Relaxed structures from a DFT study of the ligand transfer F* + SiCl4 → Cl* + SiFCl3, which hands Cl to a top Y atom (originally bonded to 8 F) on YF3(010)

They can include metastable forms and reference structures, such as a clean host or a free molecule. Learned potentials proposed many of the starting structures, and made any amorphous part.

A slab (Cl4F108SiY36), relaxed in r2SCAN+rVV10 with the first 36 atoms held:
149
Lattice="13.0249 0 0 4.3416 12.7437 0 0 0 27.5" pbc="T T F"
F 1.567 1.014 6
F 5.909 1.014 6
F 10.25 1.014 6
F 4.946 4.2 6
F 9.287 4.2 6
F 13.629 4.2 6
F 5.909 7.386 6
F 10.25 7.386 6
F 14.592 7.386 6
F 4.946 10.572 6
F 9.287 10.572 6
F 13.629 10.572 6
F 3.89 0.137 7.216
F 8.231 0.137 7.216
F 12.573 0.137 7.216
F 2.623 3.323 7.216
F 6.965 3.323 7.216
F 11.306 3.323 7.216
F 3.889 6.509 7.216
F 8.231 6.509 7.216
F 12.573 6.509 7.216
F 6.965 9.695 7.216
F 11.306 9.695 7.216
F 15.648 9.695 7.216
Y 4.694 2.387 7.258
Y 9.035 2.386 7.258
Y 13.377 2.387 7.258
Y 6.161 5.572 7.258
Y 10.502 5.572 7.258
Y 14.844 5.572 7.258
Y 4.694 8.758 7.258
Y 9.035 8.758 7.258
Y 13.377 8.758 7.258
Y 6.161 11.944 7.258
Y 10.502 11.944 7.258
Y 14.844 11.944 7.258
F 1.618 1.06 8.572
F 5.96 1.059 8.57
F 10.304 1.059 8.572
F 4.897 4.243 8.576
F 9.239 4.242 8.576
F 13.578 4.242 8.573
F 5.963 7.427 8.571
F 10.302 7.427 8.571
F 14.642 7.424 8.576
F 4.893 10.613 8.57
F 9.231 10.617 8.569
F 13.577 10.615 8.57
F 3.821 2.148 9.398
F 8.158 2.145 9.388
F 12.501 2.147 9.398
F 2.692 5.325 9.398
F 7.043 5.325 9.392
F 11.379 5.324 9.391
F 3.821 8.508 9.389
F 8.165 8.511 9.385
F 12.503 8.514 9.382
F 7.028 11.703 9.39
F 11.374 11.699 9.385
F 15.72 11.698 9.385
Y 2.46 0.84 10.689
Y 6.799 0.829 10.679
Y 11.146 0.827 10.682
F 1.789 3.046 10.693
F 6.141 3.046 10.7
F 10.471 3.048 10.702
Y 4.056 4.024 10.701
Y 8.4 4.014 10.695
Y 12.741 4.021 10.692
F 4.722 6.232 10.687
F 9.067 6.226 10.696
F 13.393 6.232 10.692
Y 2.462 7.197 10.698
Y 6.808 7.203 10.681
Y 11.151 7.206 10.675
F 6.141 9.418 10.68
F 10.48 9.42 10.679
F 14.823 9.413 10.682
Y 4.052 10.384 10.681
Y 8.389 10.394 10.677
Y 12.737 10.39 10.679
F 4.714 12.609 10.688
F 9.054 12.607 10.675
F 13.405 12.6 10.674
F 3.818 2.15 11.99
F 8.181 2.118 11.961
F 12.484 2.15 11.99
F 2.687 5.321 11.991
F 7.039 5.319 11.97
F 11.354 5.316 11.977
F 3.829 8.506 11.975
F 8.173 8.52 11.965
F 12.519 8.51 11.963
F 7.031 11.709 11.978
F 11.378 11.696 11.969
F 15.717 11.686 11.965
F 5.943 1.036 12.788
F 10.308 1.033 12.797
F 1.612 1.071 12.803
F 13.567 4.245 12.82
F 4.884 4.264 12.821
F 5.98 7.421 12.793
F 14.652 7.416 12.813
F 10.337 7.452 12.785
F 4.894 10.607 12.792
F 9.225 10.632 12.788
F 13.58 10.611 12.79
F 9.197 4.236 12.886
F 6.932 3.245 14.049
F 8.23 0.116 14.136
F 12.569 0.118 14.126
Y 9.001 2.311 14.101
Y 4.698 2.385 14.123
Y 13.336 2.383 14.115
Y 6.229 5.562 14.111
Y 10.526 5.612 14.1
F 8.269 6.567 14.075
Y 4.708 8.741 14.107
Y 9.041 8.776 14.095
Y 13.372 8.754 14.101
F 6.967 9.699 14.145
F 11.305 9.712 14.132
F 15.658 9.686 14.144
Y 6.149 11.946 14.105
Y 10.498 11.941 14.105
Y 14.863 11.91 14.105
F 3.874 0.149 14.178
F 2.625 3.329 14.181
F 11.222 3.331 14.193
Y 14.865 5.565 14.169
F 3.906 6.529 14.151
F 12.577 6.505 14.151
F 10.276 7.425 15.349
F 1.511 1.001 15.373
F 5.933 1.004 15.365
F 10.254 0.97 15.359
F 5.051 4.205 15.382
F 13.559 4.169 15.372
F 5.948 7.373 15.363
F 14.564 7.419 15.379
F 4.945 10.564 15.365
F 9.286 10.579 15.368
F 13.633 10.56 15.365
Cl 9.02 4.293 15.982
F 2.83 5.214 16.42
Cl 3.474 2.45 17.285
Si 3.312 4.418 17.716
Cl 5.032 5.225 18.348
Cl 1.858 4.669 19.081
